Simulation summary

## lithium alanate (I-4)
HSE results
theoretical bandgap energy: 6.4 eV

## LiCoVF6 (P4_2nm)
a study of an altermagnet's splitting in HSE06 (with r²SCAN+U's k-mesh correction) results
HSE06 mean altermagnetic band splitting: 0.024 eV

## K2LiVP2 (Ibam)
r²SCAN+rVV10 results
heat of formation: -0.7 eV atom⁻¹

## CeNi4B (P6/mmm)
GGA-PBE results
G: 72 GPa
Young's modulus: 188 GPa